Calculated properties

Crystal	Symmetry	Case	Theory	Remark	Result
HfZr2TiN4	Pmm2	-3% biaxial strain in the (001) plane	MACE-MPA-0 (machine-learned potential)	-	energy relative to the unstrained cell 32.36 meV/atom; mean in-plane stress, positive in tension -15.65 GPa
TaWO4	P-421m, No. 113	-3% uniaxial deformation along [100]	PET-OMat-S (machine-learned potential)	-	energy relative to the unstrained cell 3.997 meV/atom; uniaxial stress, positive in tension -3.018 GPa
CdHgZn2S4	P3m1, No. 156	(0001) in-plane biaxial strain of +1%	DFT-r2SCAN	-	energy relative to the unstrained cell 1.314 meV/atom; mean in-plane stress, positive in tension 1.049 GPa
ordered Sc0.5Al0.5N	P4/mmm, No. 123	(110) in-plane biaxial strain of -2%	DFT-PBE	-	energy relative to the unstrained cell 12.00 meV/atom; mean in-plane stress, positive in tension -9.698 GPa
ScInAl2N4	I-4, No. 82	-2.4% uniaxial deformation along [001]	PET-OMAD-S (machine-learned potential)	-	energy relative to the unstrained cell 2.153 meV/atom; uniaxial stress, positive in tension -2.249 GPa
LuBa2Cu3O6	P4/mmm, No. 123	(001) in-plane biaxial strain of -0.8%	DFT-PBEsol	-	energy relative to the unstrained cell 1.643 meV/atom; mean in-plane stress, positive in tension -2.482 GPa
tetrataenite (NiFe)	-	-0.75% uniaxial deformation along [001]	CHGNet 0.3.0 (machine-learned potential)	-	energy relative to the unstrained cell 0.082 meV/atom; uniaxial stress, positive in tension -0.255 GPa
In5AlN6	P-4m2	+1.5% biaxial strain in the (001) plane	GFN1-xTB (tight binding)	-	energy relative to the unstrained cell 2.403 meV/atom; mean in-plane stress, positive in tension 1.566 GPa
Ba2TiVS6	P-3m1	+1.5% biaxial strain in the (11-20) plane	CHGNet 0.3.0 (machine-learned potential)	-	energy relative to the unstrained cell 1.873 meV/atom; mean in-plane stress, positive in tension 0.861 GPa
W3Mo5N8	P3m1	+2.4% uniaxial strain along [0001], other dimensions held	DFT-r2SCAN	doubtful	energy relative to the unstrained cell 12.92 meV/atom
NaLiC2	Imm2	+3% biaxial strain in the (010) plane	DFT-PBE	-	energy relative to the unstrained cell 2.674 meV/atom; mean in-plane stress, positive in tension 1.270 GPa
Y6ScInN8	C2/m, No. 12	(001) in-plane biaxial strain of +2%	PET-OMat-S (machine-learned potential)	-	energy relative to the unstrained cell 11.54 meV/atom; mean in-plane stress, positive in tension 6.348 GPa
lithium orthotellurate	R-3, No. 148	(0001) in-plane biaxial strain of +3.6%	PET-OMAD-S (machine-learned potential)	-	energy relative to the unstrained cell 9.840 meV/atom; mean in-plane stress, positive in tension 4.111 GPa
willemite-II Si3N4	I-43d	-1% biaxial strain in the (111) plane	GFN1-xTB (tight binding)	-	energy relative to the unstrained cell 2.855 meV/atom; mean in-plane stress, positive in tension -4.439 GPa
marcasite-type RuSb2	Pnnm	+2.4% biaxial strain in the (001) plane	DFT-PBE	-	energy relative to the unstrained cell 22.08 meV/atom; mean in-plane stress, positive in tension 6.502 GPa
ordered Si0.5Ge0.5	Ama2, No. 40	-1.6% uniaxial deformation along [100]	Tersoff (force field)	-	energy relative to the unstrained cell 2.459 meV/atom; uniaxial stress, positive in tension -2.285 GPa